Computed values

CS2 [Pbcn] by DFT (LDA) -> calculated band gap 3.0 eV
PbHg4S3Te2 [I4/mmm] by DFT-HSE06 -> calculated band gap 0.0 eV
Ta2IrNi8 [C2/m], +0.75% biaxial strain in the (001) plane by DFT-r2SCAN -> calculated band gap 0.0 eV
C14H18Cu2Cl4N2 [C2/m] by HISS -> calculated band gap 1.7 eV